bare β-Si3N4(10-10), Ru atom (bonded to 10 C, and to Si of the surface) of intact adsorbed RuCp2, coverage 0.76 per nm²
functional: r2SCAN on r2SCAN+rVV10 geometries
ground-state Bader charge of Ru: 0.48 e

Si4O5N2 on Si(001), Si atom (bonded to 3 Si at 2.37 to 2.45 Å; 3.2 Å from the defect's centre; 0.8 Å into the Si from the interface) at an O vacancy with added F (charge -1; 2.1 Å into the amorphous Si4O5N2 from the interface) in a stack
functional: r2SCAN ΔSCF on HSE06 geometries
remark: atoms' shifts narrowly missed their lab check; one small model of the interface; the frozen core made Si's shifts 12% too large in test molecules
Si 2p CLS vs. the average BE inside defect-free Si: -1.30 eV

monoclinic hafnia in #14, N_O–Va_O, O sites: CN = 3 to Hf, d_avg = 2.08 Å, and CN = 3 to Hf, d_avg = 2.08 Å, M = 0 μB (q = +3), 1 μB (q = +2), metastable at q = +2
functional: HSE06
remark: one charge is never the lowest (negative U); such values missed their lab check
PL FWHM (0 K, electron capture, initial charge +3): 0.48 eV

clean (110) facet of NiAl, ordered monolayer of the carboxylic acid C7HF5O2 (R-COOH → RCOO* + ½ H2, R = pentafluorophenyl), packing density 3.46 molecules/nm², 2 per supercell
functional: BEEF-vdW on rev-vdW-DF2 geometries
remark: not checked against measurements
monolayer formation energy per molecule from the uncoated substrate and the vapor (negative values favorable): -1.78 eV
φ (uncoated substrate): 4.91 eV

amorphous In-Ga-Zn oxide (In:Ga:Zn = 2:1:2), O atom (neighbours Zn at 2.01 Å (which has 4 O), In at 2.03 Å (4 O), In at 2.10 Å (5 O)), defect-free, quenched sample 6, 1 eV broadening, energy scale calibrated to ZnO's measured peak
functional: LAK with a full core hole on r2SCAN geometries
remark: such values missed their lab check; a learned potential made the glass
O K-edge XANES onset energy at σ = 0.25 Mb: 530.91 eV
intensity-weighted mean energy of the O K-edge absorption (528–548 eV): 538.38 eV
X-ray absorption peak energy E_p (O K edge, 1st of 4 peaks): 532.2 eV
position of the 2nd of 4 oxygen K-edge absorption peaks: 538.2 eV
O K-edge photoabsorption peak location (no. 3 of 4): 543.5 eV
energy position of peak 4 of 4 in the O K-edge X-ray absorption near-edge structure: 546.5 eV

an O vacancy near the interface of HfO2/SiO2 on Si(001) (model 2), 0.3 Å into the amorphous HfO2 from interface 3, the second interface of SiO2 with HfO2, at a site bonded to 3 Hf
functional: HSE06
remark: one site in one model; one charge is only metastable; the defect moves or rebonds away from this site; not converged with the cell's size; a lower structure may be missing; this method missed its lab check; includes rebonding
1D configuration coordinate offset ΔQ, charge states +2/+1: 24.6 amu^½ Å

selenium-doped c-BN (F-43m) (Se on 3.12% of N sites, 2.7×10²¹ Se atoms per cm³), periodic dopants in charge state q = 0, undoped lattice parameters from r2SCAN, w/o SOC
functional: TASK on r2SCAN geometries
remark: the same calculation in HSE06 missed its lab check; the Fermi level is uncertain
E_F − E_V: 5.680 eV

RuTi in #221, Na diffusion by exchange with a vacancy, substitutional on the Ru site, paired with V_Ru
functional: r²SCAN
remark: this method missed its lab check; an upper bound
activation energy for diffusion with a frozen-in vacancy concentration: 4.04 eV

amorphous In-Zn mixed oxide with a molar In-to-Zn ratio of 1:2, O atom (bonded to 1 In and 3 Zn at 1.98 to 2.05 Å), pristine, quenched model 6
functional: r²SCAN
remark: such values missed their lab check; a learned potential made the glass
¹⁷O quadrupolar coupling constant C_Q: -2.08 MHz
EFG asymmetry parameter η: 0.87

interstitial H near the monoclinic ZrO₂(001)/amorphous SiO₂ interface, 6.8 Å inside a-SiO₂ from interface 2, coordinated by 1 O (q = +1) or 1 Si (q = -1)
functional: TASK
remark: one site in one model; a metastable level in HSE06; its depth differs with its charge; the same calculation in HSE06 missed its lab check
(+1/0) charge transition level above the VBM of monoclinic ZrO₂: 4.39 eV

Si–F cleavage reaction of Si(OH)₃-F with OH⁻ in water, no explicit water beyond the model, etchant concentration 1 mol·L⁻¹, associative mechanism
functional: ωB97M-V/C-PCM//B3LYP-D4
remark: this method missed its lab check; with so few waters the separated reactants lie too high, so the etchant seems too reactive
Gibbs free energy of the reactant complex relative to the separated reactants at 25 °C: -88.1 kJ mol⁻¹
G_rel of the Si–O bond-forming, H-transfer transition state TS1 (25 °C, zero at separated reactants): -35.5 kJ mol⁻¹
Gibbs free energy change for forming the intermediate adduct from the separated reactants at 25 °C: -96.1 kJ mol⁻¹
ΔG‡(TS2) with respect to the separated reactants for Si–F bond scission at 25 °C: -79.1 kJ mol⁻¹
G_rel of the product complex (25 °C, reference: infinitely separated reactants): -94.1 kJ mol⁻¹

silicon (100) surface in the 2×1 reconstruction with one chlorine atom at each end of every dimer, etch step (*Si)2(*SiCl)Si• + Cl2(g) → (*Si)2(*SiCl)SiCl + Cl(g) (the dangling bond taking Cl from Cl2), A_cell = 1.18 nm²
functional: r2SCAN+rVV10
remark: this method missed its lab check on barriers; a higher saddle may lie on the way; a state is metallic, and so sensitive to the k-mesh; semilocal DFT tends to lower or remove radicals' barriers; the by-product is still bonded
activation energy of the reverse reaction starting from the adsorbed products: 2.57 eV
overall energy barrier (largest increase from any state to a subsequent one, including desorption): 1.06 eV

amorphous In-Ga mixed oxide with a molar In-to-Ga ratio of 3:1, metal with a share of the trapped electrons at an O vacancy holding one H (charge -1; with two electrons trapped on metals)
functional: r²SCAN
remark: such values missed their lab check, which had only other elements; a learned potential made the glass; most sites may ionize in a larger cell; some sites aren't minima in HSE06; some sites include a lasting rearrangement of the glass; most sites are probably less stable than at charge +1
¹¹⁵In NMR quadrupolar coupling magnitude abs(C_Q), averaged over 25 In sites: 250 MHz
min abs(C_Q) for ¹¹⁵In over 25 sites where that atom is In: 81 MHz
max abs(C_Q) for ¹¹⁵In over 25 sites where that atom is In: 502 MHz
1σ spread in the magnitude of C_Q(¹¹⁵In) across 25 In sites: 103 MHz
¹¹⁵In C_Q magnitude (mean of the 3 sites with 3 O neighbors): 336 MHz
¹¹⁵In C_Q magnitude (mean of the 14 sites with 4 O neighbors): 253 MHz

AlN:Zn,Zr (16.7 and 16.7 cat%, respectively), layered hexagonal structure with the layers fixed flat, epitaxial constraint: wurtzite-phase (0001), biaxial strain +1%, single quasirandom configuration, Al₃₂Zn₈Zr₈N₄₈
functional: PBEsol
remark: not checked against measurements
a lattice parameter: 3.257 Å
unit-cell parameter c: 4.565 Å

fragmentation of Co(CH₃N(CH₃)CH₂CHN(CH₃)CH₃)Cl₂ into CoCl₂ and CH₃N(CH₃)CH₂CHN(CH₃)CH₃ (all adsorbed) on the silicon-terminated (111) facet of CoSi₂
functional: r2SCAN+rVV10//rev-vdW-DF2
remark: the same calculation in rev-vdW-DF2 missed its lab check; a bond is so stretched that an adsorbate may be little more than its pieces
intrinsic activation energy of the surface step, from the adsorbed reactant: 0.34 eV

thermal ALD of Ni₂Al₃ on Al-terminated Ni₂Al₃(101̄1) using Ni(Me-amd)2 followed by Al(C₂H₅)₃, doses: 10 Pa for 2 s then 100 Pa for 10 s, with 5 s purges, Me-amd: N,N'-dimethylacetamidinate
functional: a mean-field microkinetic model on r2SCAN+rVV10//rev-vdW-DF2 (worse than guessing on published processes)
remark: this model missed its lab check; growth from the precursor alone may be false; the precursor already loosens a ligand as it lands; the model has no sink for the precursor's carbon, so any that stays limits growth; saturation is unsure, as dense layers rebuild the surface; growth, off the film's composition, with solid C favoured; the co-reactant alone keeps depositing its own metal
net Al growth per cycle at 400 °C: 0.36 atoms/nm²
net Ni growth per cycle at 400 °C: 0.35 atoms/nm²

2H-aluminum nitride, vanadium on the Al site, spin-polarized, total moment 2 μB at charge state 0 and 3 μB at charge state -1
functional: HISS
remark: such values missed their lab check
vertical emission energy for radiative capture of an electron by the defect in charge state 0: 0.73 eV
vertical photoionization energy for electron emission from charge state -1: 2.51 eV
vertical luminescence energy for valence-band hole capture, initial defect charge -1: 4.11 eV
vertical optical ionization energy, hole to the valence band, initial charge state 0: 5.89 eV

amorphous indium gallium zinc oxide with an atomic ratio of In:Ga:Zn = 2:1:1, O atom (bonded to 1 In and 2 Ga; 3.18 Å from the defect) at an O vacancy with one H 2.2 Å away (charge -1; as H on metal; the missing O was bonded to 1 In and 2 Ga; the metals nearest to the vacant site are Ga at 1.0 Å, Ga at 1.8 Å, In at 2.7 Å, In at 3.0 Å and Zn at 3.4 Å)
functional: r²SCAN
remark: such values missed their lab check; a learned potential made the glass; metals trap two of the electrons, and in HSE06 such forms are almost never as stable as charge +1
¹⁷O quadrupolar coupling constant C_Q: -3.57 MHz
EFG asymmetry parameter η: 0.41

Nb on W's site beside P on Se's site in free-standing monolayer 2H-WSe2
functional: rev-vdW-DF2
remark: depends on the cell's size; not checked against measurements
formation energy when neutral (from bcc Nb, black P, bcc W and solid Se): 0.65 eV

diamond (carbon), Na_C, charge -2, spin 1/2, about C3v symmetry, nucleus: Na with 12 C at 1.86 to 2.57 Å, part of the defect, 1.86 Å from the atom with the most spin
functional: HSE06
remark: the isotropic part lacks core polarization
a_iso(²³Na): -11.4 MHz
b(²³Na) [A∥ = a + 2b]: 38.2 MHz

gaseous LaCl3(py), name: trichloro(pyridine)lanthanum
functional: B2GP-PLYP-D3(BJ)//ωB97X-D3(BJ)
remark: not checked against measurements
vertical ionization potential: 10.51 eV
adiabatic ionization potential: 9.38 eV
VEA: 0.74 eV
adiabatic electron affinity (EA_a): 1.34 eV
vertical photodetachment energy of the anion: 1.70 eV

amorphous indium gallium zinc oxide with an atomic ratio of In:Ga:Zn = 3:2:1, O atom (bonded to 2 In and 2 Zn; 2.94 Å from the defect) at interstitial H (charge -1; as H on metal; nearest metals Ga at 1.6 Å, In at 2.3 Å, Zn at 2.7 Å, In at 2.8 Å and In at 3.3 Å)
functional: HSE06 on r2SCAN geometries
remark: such values missed their lab check; a learned potential made the glass; usually not the lowest form at this charge; the sign means little, as η is near 1
¹⁷O quadrupolar coupling constant C_Q: 3.10 MHz

exchange reaction Si(CH₃)₄(g) + GeH₄(g) → SiH(CH₃)₃(g) + GeH₃CH₃(g)
functional: transition-state theory with Eckart tunneling on ωB97M-V//ωB97X-D3(BJ)
remark: not checked against measurements
high-pressure-limit log₁₀(reaction efficiency per collision) at 100 °C: -51.3
high-pressure-limit log₁₀(reaction efficiency per collision) at 200 °C: -41.2
high-pressure-limit log₁₀(reaction efficiency per collision) at 300 °C: -34.6
high-pressure-limit log₁₀(reaction efficiency per collision) at 400 °C: -30.0

wurtzite-type ZnO with beryllium substituted on 8.33% of the cation sites, (0001) film under -2% biaxial strain, one quasirandom Zn₄₄Be₄O₄₈ supercell, lowest of the unconstrained polarization-reversal paths found, 48 f.u. reversed
functional: PBEsol
remark: not checked against measurements
polarization switching barrier: 62.4 meV per formula unit

amorphous HfOF2, reaction Hf* + 4 F* + 2 Hacac(g) → Hf vacancy + HfF2(acac)2(g) + 2 HF(g) at a top Hf atom (originally bonded to 6 F), 1.39 nm² cell
functional: RPBE//r2SCAN+rVV10
remark: r2SCAN+rVV10 missed its lab check on which materials etch; one site of one small amorphous model
overall ΔE per removed atom: 0.95 eV

amorphous indium gallium zinc oxide with an atomic ratio of In:Ga:Zn = 2:3:1, O atom (bonded to 2 In and 1 Ga; 3.50 Å from the defect) at an O vacancy (charge 0; the missing O was bonded to 1 In, 1 Ga and 1 Zn; nearest metals In at 1.8 Å, Ga at 2.0 Å, Zn at 2.2 Å, In at 3.3 Å and In at 3.5 Å)
functional: r²SCAN
remark: such values missed their lab check; a learned potential made the glass; includes a lasting rearrangement of the glass
¹⁷O quadrupolar coupling constant C_Q: 3.76 MHz
EFG asymmetry parameter η: 0.41

an O vacancy with added H near the interface of amorphous HfO2 on amorphous Al2O3, 5.0 Å into the amorphous Al2O3 from interface 1
functional: TASK
remark: one site in one model; the same calculation in HSE06 missed its lab check
(+1/-1) charge transition level above the VBM of amorphous HfO₂: 4.32 eV

α-cristobalite SiO2(101) with 4.9 single silanols per nm², band of the bend of OH bonded to Si (the higher in wavenumber of 2 such; one mode per cell) at the reacting site before the step Hf-O-H* + ZnEt2 → Hf-O-ZnEt* + C2H6 (earlier: HfCl4 binds at O-H and loses Cl as HCl, then H2O replaces the grafted group's Cl with OH, releasing HCl (three times)), 1.6 nm² cell
functional: rev-vdW-DF2
remark: not checked against measurements
IR band intensity per simulation cell (electric field along the surface normal): 26 km/mol

the gas-phase protolysis TaBr5 + CH3CH(CH3)OH → Ta(CH3CH(CH3)O)Br4 + HBr
functional: transition-state theory with Eckart tunneling on r2SCAN-D4//ωB97X-D3(BJ)
remark: the same calculation in ωB97M-V missed its lab check on rates; overstated, as the saddle lies below the reactants
log₁₀ of the rate coefficient in cm³ molecule⁻¹ s⁻¹ at 100 °C in the high-pressure limit: -12.4
log₁₀ of the rate coefficient in cm³ molecule⁻¹ s⁻¹ at 200 °C in the high-pressure limit: -13.1
log₁₀ of the rate coefficient in cm³ molecule⁻¹ s⁻¹ at 300 °C in the high-pressure limit: -13.5
log₁₀ of the rate coefficient in cm³ molecule⁻¹ s⁻¹ at 400 °C in the high-pressure limit: -13.7

B-tantala in #15, Pt_Ta
functional: r²SCAN
remark: the spin is unsure
number of unpaired electrons in the -5 charge state: 0.0

the aqueous equilibrium [Ba(C2O4)(H2O)8] ⇌ [Ba(C2O4)(OH)(H2O)6]⁻ + H2O + H⁺, ligand, in any protonation state: oxalate
functional: r2SCAN-D4/SMD//B3LYP-D4 with no outer waters and a literature proton hydration energy
remark: the same calculation in ωB97M-V/SMD missed its lab check; the method's mean absolute error on like measurements is 4.0 log units
pK_a at 25 °C: 16.6

reaction AlCl* + H* → Al* + HCl* on Al-terminated D023-ZrAl3(110)
functional: r2SCAN+rVV10//rev-vdW-DF2
remark: the same calculation in rev-vdW-DF2 missed its lab check; only an estimate, as no saddle converged
E_TS − E_IS, with the reactants adsorbed separately as the initial state: 2.12 eV